## gamma-AlH₃, (010) surface, film thickness 3.7 Å
HSE06+D3(BJ) results
ionization potential (IP): 6.95 eV

## Ca₃Ag₃P₂Bi in P3, trigonal, Se substituting for P (Se_P) (next to 3 Ag and 6 Ca), 1 of 6 replaced
revPBE results
remark: doubtful: it includes the strain energy of another functional's geometry
ΔE_sub: -0.19 eV

## SnGeSeTe in R3m, rhombohedral, (11-20) surface, film thickness 4.2 Å
PBEsol results
ionization potential (IP): 4.72 eV

## Mo₃WS₃Se₅ in P3m1, trigonal, neutral Se-on-Mo antisite defect (Se_Mo) (site 1 of 3), relative to the pure elements, supercell of 36 atoms
SevenNet-0+D3(BJ) (machine-learned potential) results
remark: doubtful
formation enthalpy: 4.05 eV